Computed values

crystal & system & theory & result \\
\hline
gaseous Mg(SH)2 & - & PBE0-D3(BJ) & Mg-S bond length (central atom to ligand) 2.284 Å; IAO charge on the central Mg 1.47 e; net atomic charge of the central magnesium atom by Bader partitioning 1.60 e \\
gaseous Mg(SH)⁺ & singlet, cation of: (sulfanyl)magnesium & ωB97X-D3(BJ) & Mg–S distance 2.213 Å \\